MgGeP$_{2}$ (magnesium germanium diphosphide) (space group Pna2$_{1}$) / r2SCAN meta-GGA / E$_{form}$: -0.40 eV per atom
Cs$_{2}$CaPdF$_{6}$ (space group I4/mmm) / r2SCAN meta-GGA / E$_{form}$: -2.89 eV per atom
BaFeNiAs$_{2}$ (space group P4/nmm) / GGA-PBE / E$_{form}$: -0.61 eV per atom
Zr5Sn3Ge (space group P63/mcm) / GGA-PBE / E$_{form}$: -0.71 eV per atom
HfW$_{2}$O$_{8}$ (hafnium tungstate) (space group P2$_{1}$3) / r²SCANh / E$_{form}$: -2.66 eV per atom
BaHf(BO3)2 (space group R-3c) / GGA-PBE / E$_{form}$: -2.96 eV per atom
Ni$_{4}$P (space group Cmcm) / GGA-PBE / E$_{form}$: -0.29 eV per atom
Tl$_{3}$TaS$_{4}$ (space group P-43n) / r²SCAN+rVV10 / E$_{form}$: -0.67 eV per atom
K5AuP2 (space group P63/mmc) / GGA-PBE / E$_{form}$: -0.40 eV per atom
Lu$_{13}$Ni$_{6}$ (space group Im-3) / r2SCAN meta-GGA / E$_{form}$: -0.22 eV per atom
RbCu2Cl3 (space group Cmcm) / HSE06 hybrid DFT / E$_{form}$: -1.14 eV per atom
SrCm2HfO6 (space group P21/c) / r2SCAN meta-GGA / E$_{form}$: -3.48 eV per atom
Pt$_{3}$Pb$_{2}$S$_{2}$ (space group R-3m) / r2SCAN meta-GGA / E$_{form}$: -0.41 eV per atom
YRhSi (space group P4/nmm) / r²SCAN+rVV10 / E$_{form}$: -1.07 eV per atom
NiAs-type chromium(II) telluride / r²SCAN+rVV10 / E$_{form}$: -0.36 eV per atom
HgZrAs$_{2}$O$_{6}$ (space group R-3) / r2SCAN meta-GGA / E$_{form}$: -1.79 eV per atom